Relaxed structures from a DFT study of a Si vacancy near the interface of HfO2/SiO2 on Si0.75Ge0.25(001) strained to Si

They can include metastable forms and reference structures, such as a clean host or a free molecule. Learned potentials proposed many of the starting structures, and made any amorphous part.

A periodic cell (Ge44H8Hf66O260Si199, charge -1, net moment 1 μB), relaxed in HSE06:
577
Lattice="10.8885 10.8885 0 -10.8885 10.8885 0 1.0626 -0.3853 38.1647" pbc="T T T"
O -2.565 8.105 0.141
O -8.048 13.593 0.09
O 2.851 13.613 0.092
O -2.579 18.994 0.149
Si -1.403 9.238 0.227
Si 4.045 14.718 0.244
Si -1.416 20.128 0.228
Si 1.966 6.962 0.349
Si 4.042 9.314 0.301
Si -6.822 9.372 0.317
Si 1.596 12.607 0.343
Si -6.854 14.693 0.267
Si 2.003 17.93 0.311
Si 1.59 1.701 0.357
Si -3.68 6.965 0.424
Si -3.689 17.844 0.42
Si -1.732 3.535 0.541
Si -3.416 12.647 0.533
Si 7.508 12.661 0.528
Si -1.778 14.414 0.516
Si 0.24 8.096 1.534
Ge 2.818 10.903 1.547
Si 0.243 18.999 1.521
Ge -8.076 10.909 1.59
Si 5.678 13.637 1.633
Si 3.067 16.367 1.649
Si 3.024 5.39 1.723
Ge 5.57 8.136 1.651
Ge -5.293 8.169 1.659
Si -2.371 10.904 1.655
Si 8.506 10.898 1.672
Si -5.239 13.615 1.668
Ge -2.601 16.242 1.749
Ge 0.076 2.705 1.818
Ge -2.584 5.363 1.754
Ge 0.059 13.625 1.772
Si 4.282 12.233 2.936
Si -1.06 6.732 2.982
Si -9.391 9.49 3.004
Si 1.511 9.494 2.986
Ge -3.85 9.581 3.003
Ge 6.98 9.586 2.977
Si -6.611 12.203 3.005
Ge 1.54 15.092 3.001
Si -1.096 17.647 2.96
Si 4.311 6.749 3.125
Si -6.554 6.783 3.117
Si -1.117 1.245 3.216
Ge 1.582 4.04 3.167
Si -3.976 4.072 3.154
Si -1.127 12.163 3.186
Si -3.991 14.955 3.156
Ge 2.924 13.61 4.348
Ge -2.553 18.986 4.329
Si -2.544 2.687 4.439
Ge -2.457 8.12 4.361
Si -7.968 8.193 4.383
Si 2.9 8.166 4.379
Si -5.256 10.902 4.41
Si 5.589 10.912 4.384
Si -2.552 13.585 4.44
Si 0.189 16.389 4.442
Si 0.203 5.447 4.473
Si -5.236 5.464 4.526
Si -10.656 10.773 4.533
Si 0.257 10.827 4.478
Si -5.292 16.29 4.542
Ge -7.971 13.363 4.615
Si 9.654 9.454 5.744
Si 1.544 17.757 5.745
Si -1.141 4.036 5.806
Si -3.832 6.814 5.829
Si 1.566 6.818 5.768
Si 6.993 6.782 5.822
Si -6.596 9.545 5.765
Si -1.144 9.508 5.782
Si 4.265 9.528 5.771
Si 6.951 12.245 5.753
Si -3.938 12.282 5.79
Si 1.581 12.25 5.801
Si -1.166 14.982 5.778
Si 4.242 14.992 5.774
Si -6.616 14.891 5.861
Si -9.33 11.865 6.162
Ge -2.536 10.892 7.132
Ge 8.332 10.88 7.129
Ge 5.594 13.611 7.139
Ge 2.895 16.388 7.139
Si 0.212 2.66 7.208
Si -2.469 5.446 7.18
Ge 2.897 5.433 7.172
Ge 0.185 8.133 7.175
Si -5.214 8.215 7.151
Si 5.635 8.175 7.165
Si 2.953 10.924 7.165
Si -5.278 13.562 7.213
Si 0.206 13.625 7.153
Si -2.485 16.363 7.17
Ge 0.177 19.091 7.151
Ge -9.319 9.961 8.137
Ge -6.74 12.064 8.376
Si -1.233 1.399 8.545
Ge -3.937 4.154 8.536
Si 4.301 6.797 8.538
Si -6.597 6.879 8.497
Si 6.98 9.534 8.549
Ge 1.561 9.565 8.546
Si -1.153 12.264 8.514
Ge -3.907 14.988 8.515
Si 1.535 15.014 8.528
Si 1.54 4.068 8.573
Si -1.165 6.789 8.601
Si -3.882 9.554 8.57
Si 4.275 12.263 8.578
Si -1.166 17.719 8.573
Ge -7.955 8.422 9.715
Si 0.146 0.049 9.839
Si 3.003 2.757 9.848
Si 0.206 5.439 9.949
Si -5.301 5.526 9.922
Si 5.628 5.459 9.932
Si -2.526 8.192 9.928
Ge 2.957 8.166 9.95
Si 8.351 8.199 9.922
Si 0.141 10.901 9.903
Si 5.672 10.921 9.925
Si -5.188 10.993 9.891
Ge -2.518 13.612 9.938
Si 2.933 13.701 9.883
Si 0.214 16.382 9.918
Ge 8.296 13.625 9.959
Si 1.55 1.429 11.079
Si 1.543 12.302 11.114
Si -6.51 9.621 11.207
Si 1.574 17.846 11.179
Si -1.206 4.126 11.277
Si 4.293 4.11 11.332
Si 1.554 6.807 11.327
Si 6.975 6.84 11.255
Si -3.92 6.855 11.26
Si -1.199 9.556 11.341
Si 4.362 9.561 11.276
Si 9.703 9.576 11.293
Si -1.172 15.038 11.256
Si 4.287 15.04 11.326
Si 6.966 12.249 11.392
Si -3.874 12.252 11.379
Ge 0.166 2.666 12.517
Ge -7.941 11.019 12.458
Ge 2.948 11.008 12.486
Ge 0.167 13.574 12.526
Si 2.958 16.522 12.607
Si 0.203 19.107 12.628
Ge -2.579 5.498 12.671
Si 2.981 5.54 12.694
Ge -5.235 8.224 12.698
Si 0.2 8.194 12.671
Ge 5.681 8.195 12.732
Si -5.228 13.638 12.737
Si 5.631 13.653 12.744
Ge -2.559 16.386 12.661
Si -2.552 10.886 12.784
Si 8.337 10.885 12.762
Si -9.25 9.621 13.833
Ge 1.567 15.036 13.816
Ge 1.55 4.089 13.863
Si 1.636 9.615 13.861
Si -6.616 12.242 14.036
Si -1.125 12.229 14.044
Si 4.268 12.248 14.049
Si 9.761 12.222 14.038
Si -1.149 17.77 14.031
Si -6.667 6.944 14.146
Si -1.166 6.868 14.056
Si -3.908 15.014 14.125
Si 6.966 15.011 14.136
Si 4.23 6.928 14.178
Ge -3.873 9.542 14.311
Ge 7.034 9.541 14.315
Si 2.626 2.514 15.207
Si 0.002 5.222 15.2
Si 2.628 13.446 15.184
Si 0.016 16.131 15.187
Si 0.541 0.193 15.266
Si -2.197 2.98 15.292
Si -7.644 8.797 15.312
Si 3.256 8.796 15.328
Si 0.547 11.107 15.273
Si -2.185 13.886 15.289
Si -5.064 5.779 15.422
Si 5.852 5.776 15.427
Si -5.849 10.445 15.357
Si 5.053 10.449 15.361
Si -2.657 7.849 15.606
Si 8.255 7.853 15.602
O 1.555 1.391 15.72
O 1.538 12.338 15.687
O -1.099 4.116 15.769
O -1.076 15.016 15.756
O -3.846 6.77 15.871
O 7.073 6.766 15.869
H 0.756 5.829 16.317
H 0.77 16.73 16.308
O 3.041 14.224 16.549
O 3.053 3.303 16.563
O -2.732 13.13 16.635
O 8.156 13.103 16.638
O 0.323 10.301 16.692
O 0.298 21.149 16.674
O 2.478 8.68 16.806
H -5.608 10.867 16.768
H 5.301 10.873 16.769
O 2.472 19.56 16.792
O 5.155 5.396 16.855
O 5.122 16.302 16.852
O -2.008 8.084 17.109
O -1.987 18.974 17.105
Si 1.275 20.273 17.643
Si 1.28 9.394 17.652
Si 2.583 3.4 18.101
Si -3.026 13.614 18.143
Si 7.857 13.618 18.137
Si 2.581 14.289 18.092
O -4.43 14.417 18.1
O 6.463 14.436 18.056
O 1.063 4.002 18.222
O -0.846 5.939 18.168
O 1.064 14.892 18.227
O -0.846 16.824 18.166
Si 5.314 4.654 18.266
Si -1.104 7.527 18.341
O 0.321 8.288 18.343
Si 5.309 15.547 18.255
Si -1.096 18.412 18.343
O 0.333 19.166 18.356
O -1.672 3.497 18.62
O -1.669 14.383 18.628
O -8.228 12.821 18.749
O 2.655 12.811 18.718
O 3.817 4.24 18.766
Si -0.392 4.508 18.791
O -8.93 10.288 18.803
O 1.964 10.278 18.826
O 3.821 15.114 18.765
Si -0.39 15.397 18.795
O -3.381 12.373 19.095
O 7.48 12.4 19.109
O -4.954 5.575 19.44
O 5.937 5.581 19.445
Si -8.839 11.657 19.661
Si 2.055 11.662 19.659
O -1.864 7.772 19.785
O -1.865 18.656 19.783
O 0.544 1.262 20.041
O 0.549 12.158 20.04
O -4.227 10.083 20.129
O 6.654 10.091 20.128
O -0.183 4.721 20.369
Si -3.356 11.441 20.398
Si 7.521 11.45 20.4
O -0.181 15.614 20.372
O -1.77 11.138 20.633
O 9.109 11.145 20.621
Si -4.52 5.191 20.953
O -7.98 11.472 21.013
O 2.921 11.492 21.008
Si -4.518 16.081 20.956
Si -0.509 1.03 21.214
O -3.08 4.538 21.244
Si -0.5 11.919 21.216
O -3.078 15.427 21.247
Si -1.699 7.992 21.383
Hf -4.899 8.799 21.444
Hf 5.991 8.801 21.443
Si -1.698 18.879 21.38
O -5.624 15.058 21.591
O 5.263 15.058 21.591
O -4.527 6.661 21.66
O 6.363 6.662 21.664
O 3.235 5.769 21.831
O -0.546 8.948 21.799
O -3.837 12.113 21.779
O 7.049 12.114 21.787
O 3.236 16.66 21.831
O -0.543 19.836 21.79
Hf -1.187 4.464 21.977
O 4.151 8.234 22.048
Hf -1.185 15.354 21.98
O -0.864 2.413 22.058
O -6.74 8.236 22.051
O -0.859 13.302 22.06
O -1.584 6.574 22.223
O -3.051 8.556 22.195
O 7.839 8.559 22.192
O -1.583 17.464 22.224
O 2.841 3.156 22.328
O 1.554 7.718 22.312
O 2.838 14.049 22.33
O 1.552 18.605 22.314
Si 3.875 4.378 22.352
Si 3.874 15.269 22.352
O 0.152 0.283 22.493
Si 3.011 7.198 22.535
O 0.169 11.174 22.492
Si 3.01 18.087 22.536
O -5.475 10.258 22.73
O 5.418 10.255 22.733
Hf -7.766 11.93 22.919
Hf 3.122 11.934 22.919
O 0.377 4.806 23.308
Hf 0.697 9.243 23.296
O 0.378 15.696 23.311
Hf 0.693 20.131 23.295
O -8.297 9.969 23.442
O 2.597 9.971 23.439
Hf -3.323 6.632 23.48
Hf -3.323 17.521 23.482
Hf -4.318 11.741 23.671
Hf 6.57 11.74 23.677
O -6.012 12.82 23.728
O 4.874 12.819 23.731
O 1.578 1.825 23.878
O 1.581 12.716 23.884
O 3.831 4.606 24.007
O -4.429 5.008 23.988
O 3.831 15.496 24.007
O -4.428 15.897 23.989
Hf -0.459 1.548 24.108
O -2.045 4.866 24.104
Hf -0.456 12.437 24.108
O -2.044 15.755 24.105
O 3.341 7.216 24.207
O -5.016 7.605 24.213
O 5.873 7.605 24.215
O -2.489 12.873 24.159
O 8.398 12.872 24.162
O 3.34 18.105 24.208
Hf 1.835 3.834 24.335
Hf -6.449 9.198 24.285
Hf 4.441 9.197 24.286
Hf 1.836 14.725 24.338
O 0.566 7.832 24.824
O 0.565 18.72 24.824
Hf -0.474 6.035 24.886
O -2.172 7.436 24.941
O -0.251 10.617 24.895
O 10.635 10.617 24.895
Hf -0.475 16.924 24.888
O -2.173 18.325 24.943
O -4.671 10.157 25.046
O 6.216 10.156 25.051
Hf 5.034 5.916 25.155
O -7.18 11.214 25.237
O 3.708 11.214 25.241
Hf -3.398 14.496 25.177
Hf 7.489 14.496 25.177
Hf 5.034 16.806 25.154
O 0.109 3.063 25.42
O 0.108 13.952 25.421
O 1.366 5.485 25.613
O 1.365 16.375 25.616
O -4.324 12.566 25.679
O 6.563 12.567 25.681
Hf -6.361 13.07 25.865
Hf 4.526 13.07 25.868
O 2.706 3.006 26.049
O 2.706 13.897 26.053
O -5.313 14.893 26.094
O 5.575 14.894 26.094
Hf 2.149 7.314 26.173
O -7.185 8.772 26.187
O 3.702 8.77 26.188
Hf 2.149 18.204 26.173
O -4.198 6.264 26.494
O 6.69 6.263 26.496
O 3.744 6.021 26.671
O -2.281 9.761 26.68
O 8.606 9.761 26.682
O 3.745 16.911 26.67
O -1.109 5.993 26.764
O -1.111 16.881 26.766
Hf -2.593 7.573 26.942
Hf 8.294 7.573 26.944
Hf -4.064 10.64 26.908
Hf 6.823 10.638 26.913
O 1.456 0.769 27.021
O 1.277 9.116 27.038
Hf -0.363 10.424 26.951
Hf 10.525 10.425 26.951
O 1.456 11.656 27.023
O 1.276 20.005 27.037
O -2.91 3.747 27.072
Hf -7.871 10.465 27.078
Hf 3.018 10.463 27.081
O -2.911 14.635 27.073
O -0.962 1.452 27.206
O -0.962 12.339 27.207
Hf 0.932 2.706 27.32
Hf 0.932 13.594 27.321
O -6.199 11.785 27.51
O 4.69 11.783 27.513
O -4.388 8.823 27.723
O 6.5 8.821 27.727
Hf -4.384 4.911 28.061
Hf -4.385 15.799 28.062
O 1.935 6.894 28.229
O -0.92 7.924 28.185
O 1.937 17.784 28.229
O -0.921 18.812 28.185
O -3.633 12.022 28.338
O 7.257 12.022 28.34
O -0.508 3.907 28.361
O -0.509 14.795 28.362
O 2.237 3.775 28.48
Hf -2.021 13.379 28.544
Hf 8.868 13.38 28.544
O 2.236 14.665 28.481
O -5.986 14.564 28.636
O 4.903 14.563 28.633
Hf 3.372 5.461 28.657
O -2.869 6.165 28.708
Hf 3.372 16.35 28.656
O -2.87 17.053 28.71
Hf -0.937 5.85 28.909
Hf -0.938 16.738 28.91
O -5.677 6.392 29.007
O 5.209 6.392 29.009
O -8.121 9.71 29.041
O 2.77 9.705 29.044
O -0.27 10.319 29.03
O 10.618 10.32 29.03
Hf 0.825 8.5 29.142
Hf 0.824 19.389 29.141
Hf -5.297 12.762 29.367
Hf 5.59 12.761 29.364
O 0.915 1.86 29.523
O 0.915 12.748 29.523
Hf -5.124 8.33 29.554
Hf 5.762 8.328 29.559
O -3.596 14.342 29.574
O 7.293 14.344 29.572
O -5.486 10.48 29.815
O 5.402 10.477 29.815
O -7.164 12.388 30.058
O 3.725 12.387 30.058
O 0.172 6.922 30.273
O 0.172 17.811 30.272
Hf 2.351 2.961 30.365
O -1.628 12.744 30.429
O 9.261 12.745 30.429
Hf 2.352 13.848 30.364
O 2.885 5.095 30.538
O -3.514 8.205 30.538
O 7.373 8.204 30.541
O 2.89 15.981 30.538
Hf -7.281 10.359 30.691
Hf 3.609 10.356 30.694
Hf -0.001 11.361 30.746
Hf 10.888 11.361 30.746
O -1.348 4.63 30.922
O -1.349 15.519 30.919
O 0.89 9.342 31.049
O 0.89 20.232 31.048
O -6.476 8.475 31.059
O 4.415 8.475 31.07
O -5.039 13.369 31.412
O 5.851 13.368 31.406
Hf -2.964 14.112 31.566
Hf 7.925 14.113 31.565
O 1.941 0.829 31.764
O 1.061 3.668 31.83
O 1.942 11.713 31.76
O 1.061 14.558 31.827
Si -0.308 4.475 32.137
Si -3.177 8.393 32.105
Si 7.711 8.392 32.107
Si -0.309 15.364 32.134
O 3.51 3.374 32.221
O -3.819 4.906 32.248
O 3.509 14.26 32.224
O -3.821 15.794 32.246
Hf 0.27 7.848 32.313
Hf 0.269 18.737 32.312
O 2.397 7.198 32.433
O -1.718 7.83 32.358
O -1.011 10.973 32.441
O 9.877 10.973 32.44
O 2.397 18.086 32.421
O -1.719 18.716 32.356
O -3.422 9.937 32.486
O 7.467 9.935 32.49
Hf 2.516 5.17 32.626
Hf 2.514 16.059 32.623
Si -6.063 13.472 32.683
Si 4.826 13.467 32.676
O 0.352 5.794 32.778
O -3.076 12.577 32.796
O 7.812 12.577 32.794
O 0.351 16.682 32.776
O -4.38 7.574 32.919
O 6.507 7.573 32.922
O -7.68 9.823 32.862
O 3.204 9.82 32.872
O -6.645 11.99 33.036
O 4.245 11.984 33.026
O 4.73 5.937 33.103
Hf -6.835 7.936 33.13
Hf 4.05 7.935 33.146
Si -2.478 11.12 33.095
Si 8.411 11.12 33.095
O 4.734 16.826 33.108
O -1.116 3.567 33.246
Si -8.152 11.345 33.156
Si 2.736 11.344 33.153
O -1.118 14.453 33.24
Si -4.507 5.925 33.259
Si 6.377 5.923 33.255
O -5.474 14.18 34.026
O 5.427 14.169 34.016
O 0.298 8.689 34.106
O 0.288 19.584 34.102
O 1.913 0.76 34.471
O 1.911 11.657 34.463
O 2.446 5.171 34.583
O 2.443 16.072 34.579
O -3.697 5.825 34.668
O -2.626 10.934 34.715
O 8.266 10.935 34.715
O -3.705 16.709 34.666
Si -0.906 3.405 34.908
Si -0.909 14.295 34.904
O 3.428 7.566 35.001
O 3.414 18.48 34.979
O 0.617 2.853 35.247
O 0.62 13.752 35.239
O -1.62 7.431 35.412
O -2.095 13.357 35.429
O 8.791 13.362 35.431
O -1.266 15.77 35.437
O -1.632 18.323 35.407
O 3.478 2.498 35.501
O -1.261 4.879 35.45
Si -0.126 8.103 35.541
O 3.485 13.39 35.488
Si 5.11 13.646 35.546
Si -0.139 18.999 35.537
Si 1.949 1.921 35.615
Si -2.402 6.033 35.639
Si 2.446 6.405 35.625
Si 1.952 12.82 35.602
Si -5.787 13.649 35.557
Si -2.408 16.922 35.632
Si 2.441 17.318 35.607
Si -3.088 12.101 35.732
Si 7.808 12.1 35.736
O -4.697 12.426 35.661
O 6.197 12.422 35.67
O 0.943 6.945 35.883
O 0.933 17.842 35.875
O -0.062 9.166 36.794
O -5.456 14.622 36.822
O 5.439 14.633 36.799
O -0.083 20.058 36.793
O 1.854 1.217 37.065
O 2.819 5.804 37.091
O -3.026 5.965 37.13
O 1.864 12.117 37.052
O 2.841 16.744 37.072
O -3.03 16.851 37.124
H 5.724 9.475 37.229
O -2.791 11.64 37.237
O 8.124 11.642 37.239
H -5.117 9.573 37.275
H -0.248 14.455 37.349
H -0.17 3.567 37.381
O 4.01 7.795 38.044
O -6.863 7.886 37.993
